Calculated properties

- orthorhombic Na3AgS2 (Ibam), neutral S monovacancy, 24-atom cell, chemical potentials of the pure elements: DFT (PBEsol) formation energy 3.32 eV